Formula  Symmetry  Case  Functional  Result
CeMo2CSi2  Cmmm  La substituting for Ce, under +1% of biaxial strain in the (110) plane (on the ordered crystal's own axes), 1 in 4  GGA-PBEsol  length of lattice vector a 5.893 angstrom; lattice parameter b 5.974 angstrom; unit-cell parameter c 5.351 angstrom; ⟨d⟩ from the doped site to its 2 NNs 2.715 angstrom; ΔV/V (per-atom volumes) 0.400 %
ordered WGe0.75Si1.25  Cm  Mo(W) center (site 2 of 4), 1-in-12 replacement  GGA-PBEsol  length of lattice vector a 8.585 angstrom; lattice parameter b 3.240 angstrom; unit-cell parameter c 12.57 angstrom; ⟨d⟩ from the doped site to its 10 NNs 2.654 angstrom; ΔV/V (per-atom volumes) -0.049 %
MoW5  Cmmm  -  GGA-PBE  length of lattice vector a 3.181 angstrom; lattice parameter b 13.50 angstrom; unit-cell parameter c 4.499 angstrom; crystal density 17.45 g/cm3; nearest-neighbor distance averaged over all atoms 2.754 angstrom; shortest interatomic distance 2.753 angstrom
Sn2GeSeTe2  P3m1  Sb(Sn) center (next to 6 Te), 1-in-8 replacement  GGA-PBEsol  length of lattice vector a 4.255 angstrom; unit-cell parameter c 10.68 angstrom; ⟨d⟩ from the doped site to its 6 NNs 3.127 angstrom; ΔV/V (per-atom volumes) -0.081 %